Calculated properties

1. bare β-Si3N4(0001), C atom (in C2F3; bonded to F and C, and to N of the surface) of reacted hexafluorobutadiene (split into C2F3 (on N and Si), C2F2 (on N and Si) and F (on Si)), coverage 0.67 per nm²: r2SCAN+rVV10 (remark: the surface is metastable, as it has a lower form; other products may be lower) length of the C–F bond 1.31 Å, r(C-C) 1.53 Å, C–N bond length to the surface 1.28 Å, height z (z = 0 at the top heavy atom of the adsorbate-free surface) 0.9 Å